Computed values

Compound	Space group	Case	Theory	γ_surf [J m⁻²]
CsCl-type LuCd	Pm-3m	(110) surface, 7.7 Å film	PBEsol	1.16